Y6SnSe5 (space group C2/m)
functional: r²SCAN+rVV10
unscreened free-carrier plasma energy ħω_p: 4.33 eV
smallest eigenvalue of the unscreened plasma frequency tensor: 4.23 eV
first (lowest) plasmon energy: 15.65 eV
total solar absorptance of an opaque surface: 49 %
light transmittance τv of a 10 nm layer: 55 %
width of the hyperbolic frequency range: 0.00 eV